DFT results

Task: estimate the r2SCAN, with independent particles result for Ta2ReRh (Fm-3m) (gap: HSE06).
Answer: thickness for an optical density of 3 at 193 nm 35 nm, film's refractive index n at 193 nm 2.03 and film's extinction coefficient k at 193 nm 3.00

Q: What does r2SCAN+rVV10 give for orthorhombic HfS6Tb3 (Pnnm)?
A: The spin polarisation of the current, negative for the minority spin is 0.00 %, the root-mean-square Fermi velocity is 4.05 10⁵ m/s, the lowest plasma frequency of any direction is 0.82 eV, the resistivity times mean free path is 61.5 10⁻¹⁶ Ω m², the resistivity times mean free path, along the best axis is 24.5 10⁻¹⁶ Ω m² and the resistivity times mean free path, along the worst axis is 256.6 10⁻¹⁶ Ω m².

Task: estimate the DFT-r2SCAN result for half-Heusler GeIrNb (F-43m).
Answer: density 11.07 g/cm³, energy above competing phases -200 meV/atom and cohesive energy 6.54 eV/atom

Task: estimate the r2SCAN, of the electrons alone, at long wavelengths result for tetragonal ordered Hf0.375Zr0.5Ti0.125O2 (I-4m2).
Answer: birefringence 0.001 and refractive index 2.260

Q: What does r2SCAN+rVV10 give for tetragonal Sb3Te5Y4 (P-4m2)?
A: The bulk modulus is 67 GPa.

Q: What does DD-RSH-CAM with spin-orbit coupling give for wurtsalt N2ZnZr?
A: The calculated band gap is 3.37 eV.

Q: What does LAK give for KP3 (P1)?
A: The volume is 28.4 Å³/atom.

Q: What does phonons alone in r2SCAN, at 300 K give for Zr2Al5Si (C2/m)?
A: The mean free path of electrons at 300 K in r2SCAN, with any correction for spin-orbit coupling is 20.4 nm and the phonon-limited resistivity at 300 K is 11.62 μΩ cm.